First-principles data

Crystal & Symmetry & System & Functional & Remark & Result \\
\hline
am-Al2O3 with a surface OH concentration of 7.2 per nm² & - & O atom (bonded to C and Ti; one of 2 alike) of intact adsorbed Ti(OiPr)4, coverage 0.45 per nm² & r²SCAN on r²SCAN+rVV10 geometries & one small patch, and a learned potential made the glass; the surface is metastable, as it has a lower form; a bond of the surface opens & ground-state Bader charge of O -1.11 e; Bader charge of O with the core hole (hole charge included) -0.69 e; Bader electron gain ΔN of the adsorbate in response to core ionization (overestimates the transferred charge) 0.16 \\
ligand exchange Ni(acac)2 + SiH2I2 → Ni(acac)I + SiH2IOC(CH3)(CHC(CH3)(O)) in the gas phase & - & acac: acetylacetonate & transition-state theory with Eckart tunneling on r²SCAN-D4//ωB97X-D3(BJ) & not checked against measurements; a ground state's spin is unsure; overstated, as the saddle lies below the reactants & base-10 logarithm of the limiting high-pressure rate constant k∞ in cm³ molecule⁻¹ s⁻¹ at 100 °C -18.8; base-10 logarithm of the limiting high-pressure rate constant k∞ in cm³ molecule⁻¹ s⁻¹ at 200 °C -18.4; base-10 logarithm of the limiting high-pressure rate constant k∞ in cm³ molecule⁻¹ s⁻¹ at 300 °C -18.2; base-10 logarithm of the limiting high-pressure rate constant k∞ in cm³ molecule⁻¹ s⁻¹ at 400 °C -18.0 \\
single interstitial K atom in a-W39Si23N38 & - & relaxed from the largest voids, mean over sites & r²SCAN & a learned potential made the glass & K Bader charge in the transition state for the lowest-barrier migration hop 0.68 e; K Bader volume in the transition state for the lowest-barrier migration hop 14.1 Å^3; μ(K) at the saddle point, lowest-barrier hop 0 μB; nearest-neighbour distance of K at the saddle point of the lowest-barrier hop 2.34 Å \\
monoclinic ZrO2 & P21/c & C-Si pair (C_{O}–Si_{Zr}), charge +3, spin 1/2, on the O site with 3 Zr at a mean 2.09 Å, about C1 symmetry, nucleus: O with 1 Si at 1.74 Å and 3 Zr at 2.21 to 2.46 Å, 2.63 Å from the atom with the most spin & PBEsol on HSE06 geometries & - & ¹⁷O hyperfine coupling (Axx + Ayy + Azz)/3 -7.03 MHz; ¹⁷O dipolar hyperfine coupling T (A∥ = a_iso + 2T) -2.80 MHz; ¹⁷O quadrupole coupling constant -2.40 MHz; local spin population from Voronoi analysis 0.018 electrons \\
amorphous In-Zn oxide (In:Zn = 2:1) & - & Zn atom (bonded to 4 O; 3.97 Å from the defect) at an O vacancy holding one H (charge +1; as H on metal; the missing O was bonded to 4 In; nearest metals In at 1.9 Å, In at 2.4 Å, In at 2.4 Å, In at 2.8 Å and Zn at 3.5 Å) & LAK on r²SCAN geometries & such values missed their lab check; a learned potential made the glass & zinc-67 quadrupolar coupling C_Q -13.9 MHz \\
the reaction Mo(PhMe)2* → Mo(PhMe)* + PhMe* on Mo(110) precovered with 9.1 NH per nm² & - & 1.75 nm² cell & harmonic transition-state theory on RPBE//rev-vdW-DF2 & the layer has a lower arrangement that the search missed; the path may rise further; only an estimate, as no saddle converged; may be too fast, as any rise to the separated fragments isn't counted; the reactant is unbound in this method, so this means little & log10(k1/s⁻¹), forward step, T = 200 °C 6.6; log10(k1/s⁻¹), forward step, T = 300 °C 7.6; log10(k1/s⁻¹), forward step, T = 400 °C 8.3 \\
gaseous SnF4(NMe3) & - & name: tetrafluoro(trimethylamine)tin & binary-encounter-Bethe (BEB) theory on G0W0 levels//ωB97X-D3(BJ) & not checked against measurements & total electron impact ionisation cross-section at 15 eV 0.426 Å²; total electron impact ionisation cross-section at 20 eV 3.63 Å²; total electron impact ionisation cross-section at 30 eV 9.46 Å²; total electron impact ionisation cross-section at 50 eV 15.3 Å²; total electron impact ionisation cross-section at 70 eV 17.3 Å²; total electron impact ionisation cross-section at 100 eV 17.8 Å² \\
zinc-blende GaAs & - & Ga-H pair (Ga_{As}–H_{i}), charge 0, spin 1/2, about Cs symmetry, nucleus: As with 4 Ga at 2.44 to 2.47 Å, 3.95 Å from the atom with the most spin, mean of 2 alike & DD-PBE0 on HSE06 geometries & rough, as it's sensitive to the k-mesh & quadrupole coupling constant e²qQ/h of ⁷⁵As -7.05 MHz \\
an N vacancy near the interface of amorphous Al2O3 on amorphous Si3N4 & - & 4.1 Å into the amorphous Si3N4 from interface 2, at a site bonded to 2 Si & HISS & one site in one model; its rebonding leaves an atom further out short of a bond; not converged with the cell's size; the same calculation in HSE06 missed its lab check & effective correlation energy U for defect charge q = +2 -0.66 eV \\
oxygen vacancy near the interface of germanium (001) with HfO2 & - & 0.4 Å into the amorphous HfO2 from interface 1, the upper (001) face of Ge against HfO2, at a site bonded to 2 Ge + 1 Hf & r²SCAN & one site in one model; shallow levels aren't counted & q for all EF within the Ge band gap 0.00 e \\
clean Al(111) & - & band of the symmetric Ru-C stretch of CH bonded to two C and Ru (one mode per cell) at the reacting site after the step RuCp2 → Ru(C5H5)* + C5H5*, 1.1 nm² cell & r²SCAN+rVV10 & such values missed their lab check in r2SCAN+rVV10; the product may have lower forms & harmonic vibrational wavenumber ν̃ 315 cm⁻¹; harmonic frequency ω of the deuterated analog (D for H) 305 cm⁻¹ \\
gaseous PCl2Br & - & name: bromodichlorophosphine & G0W0@ωB97X-D3(BJ)//ωB97X-D3(BJ) & not checked against measurements & ionization energy of occupied level 9, counted from the highest, degenerate levels grouped 24.9 eV; ionization energy of occupied level 10, counted from the highest, degenerate levels grouped 25.7 eV; ionization energy of occupied level 11, counted from the highest, degenerate levels grouped 27.2 eV \\